Computed values

Q: What does rev-vdW-DF2 give for the reaction Ru(hfac)2(CO)2* + H* → Ru(hfac)(CO)2* + Hhfac* on Ru(0001) precovered with 5.0 H per nm² (1.59 nm² cell, Hhfac: hexafluoroacetylacetone (enol), hfac: hexafluoroacetylacetonate) (remark: the layer rearranges into a higher form than its reference, and a lower one may exist; the search may have missed a lower arrangement of the layer; DFT didn't follow the whole path)?
A: The Ru-O separation at the saddle point for the dissociating bond is 2.24 Å, the O-H bond length in the transition state (forming bond) is 3.19 Å, the imaginary frequency of the transition state (magnitude, rigid slab) is 84 1/cm, the net charge on the adsorbate at the saddle point (Bader partitioning) is -1.96 e and the ZPE difference between transition state and initial state is -0.03 eV.